DFT results

According to GGA-PBEsol, a Ruddlesden-Popper Sr5Ti4O13 supercell (2 f.u.) in which Ca replaces 4 of the Sr atoms (lowest arrangement found, stress-free, space group C2221, the ideal Ruddlesden-Popper cell's axes a ≤ b, single domain at 0 K and fixed strain) (remark: the same calculation in r2SCAN+rVV10 missed its lab check; a very soft mode makes the permittivity uncertain along one axis; functionals disagree over twofold along one direction) has a lowest principal static permittivity of 53.7, a middle principal static permittivity of 540 and a highest principal static permittivity of 810.

At the r2SCAN+rVV10 with PBEsol's Born charges and ε∞ level, a rutile-based superlattice of TiO2 and GeO2 layered parallel to the (101) plane (1 and 3 cation planes in turn, stress-free, space group P21/c, the ideal rutile cell's axes, single domain at 0 K and fixed strain) (remark: this method missed its lab check; undoped rutile TiO2 comes out much too soft) shows a lowest principal static permittivity of 16.6, a middle principal static permittivity of 71.2 and a highest principal static permittivity of 76.7.

At the r2SCAN+rVV10 with PBEsol's Born charges and ε∞ level, perovskite SrZrO3 with 1 Zn and 2 Nb both substituting for Zr per 8 formula units (lowest arrangement found, stress-free, space group P-1, pseudocubic axes a ≤ b ≤ c, single domain at 0 K and fixed strain) (remark: this method missed its lab check) shows a lowest principal static permittivity of 39.6, a middle principal static permittivity of 42.5 and a highest principal static permittivity of 55.6.

At the r2SCAN+rVV10 with PBEsol's Born charges and ε∞ level, perovskite-type BaTiO3 in which strontium replaces 2 of the barium atoms and hafnium replaces 2 of the titanium atoms in 8 formula units (one quasi-random cell, stress-free, space group Cm, pseudocubic axes a ≤ b ≤ c, single domain at 0 K and fixed strain) (remark: this method missed its lab check; the cell is polar, so this may be a frozen ferroelectric's response) shows a lowest principal static permittivity of 27.7, a middle principal static permittivity of 50.6 and a highest principal static permittivity of 52.8.

At the LDA level, a Ruddlesden-Popper Sr4Ti3O10 supercell (2 f.u.) in which Pb replaces 2 of the Sr atoms (lowest arrangement found, stress-free, space group P-1, the ideal Ruddlesden-Popper cell's axes a ≤ b, single domain at 0 K and fixed strain) (remark: the same calculation in r2SCAN+rVV10 missed its lab check; functionals disagree on whether it's polar) shows a lowest principal static permittivity of 73.1, a middle principal static permittivity of 138 and a highest principal static permittivity of 193.

According to GGA-PBEsol, Sc-doped BaTiO3 perovskite with 1 Sc on Ti sites and 1 interstitial hydrogen per 8 f.u. (lowest arrangement found, stress-free, space group P1, pseudocubic axes a ≤ b ≤ c, single domain at 0 K and fixed strain) (remark: the same calculation in r2SCAN+rVV10 missed its lab check; functionals disagree over twofold along one direction; the cell is polar, so this may be a frozen ferroelectric's response) has a lowest principal static permittivity of 31.5, a middle principal static permittivity of 46.3 and a highest principal static permittivity of 78.4.

At the LDA level, rs-CaO (16-f.u. supercell, 2 Ca replaced with Zn) (one quasi-random cell, stress-free, space group Fmmm, pseudocubic axes a ≤ b ≤ c, single domain at 0 K and fixed strain) (remark: the same calculation in r2SCAN+rVV10 missed its lab check; functionals disagree on whether it's polar) shows a lowest principal static permittivity of 26.5, a middle principal static permittivity of 35.2 and a highest principal static permittivity of 82.7.

According to LDA, halite-structure MgO with 4 B and 2 vacancies on the Mg sublattice per 16 formula units (lowest arrangement found, stress-free, space group Cm, pseudocubic axes a ≤ b ≤ c, single domain at 0 K and fixed strain) (remark: the same calculation in r2SCAN+rVV10 missed its lab check; the rock-salt cell is partly reconstructed; r2SCAN+rVV10 misses the rise in permittivity seen in real (Be,Mg)O films) has a lowest principal static permittivity of 7.06, a middle principal static permittivity of 7.56 and a highest principal static permittivity of 7.68.

At the LDA level, perovskite SrTiO3 with 1 Ca for Sr and 1 Zr for Ti in 8 formula units (one quasi-random cell, stress-free, space group P1, pseudocubic axes a ≤ b ≤ c, single domain at 0 K and fixed strain) (remark: the same calculation in r2SCAN+rVV10 missed its lab check; the perovskite cell's tilts and polarity may come from its cation order; a very soft mode makes the permittivity uncertain along one axis; the cell is polar, so this may be a frozen ferroelectric's response; omits the quantum motion that keeps real SrTiO3 non-polar) shows a lowest principal static permittivity of 88.7, a middle principal static permittivity of 137 and a highest principal static permittivity of 290.